{"compound": "low-density amorphous InGaZnO₄ (4.75 g/cm³)", "system": "Ga atom (bonded to 4 O; 3.57 Å from the defect) at interstitial H (charge +1; as a hydroxyl; nearest metals Zn at 2.6 Å, In at 2.6 Å, In at 2.7 Å, Ga at 3.3 Å and Ga at 3.6 Å)", "method": "HSE06 on r2SCAN geometries", "remark": "such values missed their lab check; a learned potential made the glass; includes a lasting rearrangement of the glass; the sign means little, as η is near 1", "NQCC C_Q for Ga-71 [MHz]": 4.4}